Computed values

According to r2SCAN+rVV10 shifted to the HSE06 gap, Rb2KAgO2 (space group Pnnm, #58) has a na(589 nm) of 1.92, a real part of the refractive index for E ∥ b at 589 nm of 1.93 and a refractive index at 589 nm for light polarized along c of 1.89.
At the DFT (r2SCAN) level, LaYPd2 (space group Amm2, #38) shows a L* (CIELAB colour) of 75, a CIELAB a* of 1, a b* coordinate in CIELAB colour space of 7 and a colour coordinate C* (CIELAB) of 7.
According to r2SCAN+rVV10, Li3Tl3CaI8 (space group R-3m) has a shortest Li–I bond length of 3.02 Å, a shortest Ca–I bond length of 3.13 Å and a shortest Tl–I bond length of 3.45 Å.
At the DFT (r2SCAN) level, LaNi4P12 (space group Im-3, #204) (remark: metallic, and in good metals electrons carry most of the heat) shows a ratio of bulk modulus to shear modulus of 1.62, a longitudinal sound velocity of 6.78 km/s, a transverse speed of sound of 3.95 km/s, an average acoustic velocity of 4.38 km/s, a TD of 534 K and a lower limit of lattice thermal conductivity of 1.4 W/(m K).